Simulation summary

compound; system; functional; C 2p AO contribution to the ionized MO (vertical ionization) [%]; Ir 5d AO contribution to the ionized MO (vertical ionization) [%]; O 2p AO contribution to the ionized MO (vertical ionization) [%]; RMS radius of the vertically ionized orbital [angstrom]
gaseous IrCp(vtms)(CO); name: carbonyl(cyclopentadienyl)(vinyltrimethylsilane)iridium; ωB97M-V//ωB97X-D3(BJ); 64; 24; 7; 2.2